Computed values

Crystal & Case & Method & Remark & Solute segregation energy to the lowest-energy site from a substitutional site in bulk Au (negative if bound) [eV] \\
\hline
Sn at the fcc Au Σ9 (221)[1-10] symmetric tilt GB & one solute per 0.77 nm² of boundary area & r2SCAN & this method missed its lab check & -0.35 \\